DFT results

A Zn atom (neighbours O at 1.92, 1.96, 2.04 and 2.21 Å; nearest metal Zn at 2.87 Å; 3.07 Å from the defect) at an O vacancy (charge +2; the missing O was bonded to 2 In and 2 Zn; nearest metals Zn at 2.3 Å, Zn at 3.1 Å, In at 3.1 Å and In at 3.2 Å) in a-InGaZnO4 (low density, 5.24 g/cc) was studied in r2SCAN ΔSCF (remark: not checked against measurements; a learned potential made the glass; without the cell's charged background, about 0.2 eV higher per unit of positive charge), where its EB(Zn 2p) − ⟨EB(Zn 2p, defect-free film)⟩ equals 0.03 eV.